Computed values

[RPBE] Si diffusion along the Σ11 (113)[1-10] symmetric tilt grain boundary in fcc Ir (remark: the same calculation in r2SCAN missed its lab check): vacancy-mediated migration barrier of substitutional Si on Ir sites along [1-10], as an Si–vacancy pair = 1.38 eV, vacancy-mediated migration barrier of substitutional Si on Ir sites along [33-2], as an Si–vacancy pair = 1.84 eV